crystal, system, functional, remark, "core-level W 4f7/2 binding energy (from the Fermi level, calibrated to one measured line) [eV]", core-level W 4f7/2 binding-energy shift (relative to the substrate's own line) [eV], initial-state part of the W 4f7/2 shift (relative to the substrate's own line) [eV], final-state (screening) part of the W 4f7/2 shift (relative to the substrate's own line) [eV]
bare (110)-oriented tungsten surface, "surface W atom (bonded to 10 W, and to Si of the adsorbate; level with the adsorbate-free surface's top heavy atom) beside reacted Si(nPr)(OMe)3 (split into C5H13O2Si (on W) and CH3O (on W)), θ = 0.67 nm⁻²", r2SCAN ΔSCF on r2SCAN+rVV10 geometries, "its lab check passed, but had no case like this; other products may be lower", 30.87, -0.52, -0.42, -0.10